With r²SCAN, we obtain for molybdenum nickel silicide (MoNiSi₂) [P4/nmm] (remark: without LO-TO splitting) a highest-frequency Γ mode without LO–TO splitting of 456 cm^-1.
Calculations on intermetallic RuCu₃Al₄ [Cmmm] with MACE-MPA-0 (machine-learned potential) (remark: without LO-TO splitting) yield a highest-frequency Γ mode without LO–TO splitting of 354 cm^-1.
Calculations on LuScB2O6 [R-3] (-1% uniaxial strain along [0001]) with PBEsol (remark: without LO-TO splitting) yield a highest-frequency Γ mode without LO–TO splitting of 1228 cm^-1.
Calculations on caesium tellurate (Cs₂TeO₄) [I4̄2m] with r2SCAN+D3(BJ)-ATM (remark: without LO-TO splitting) yield a highest-frequency Γ mode without LO–TO splitting of 792 cm^-1.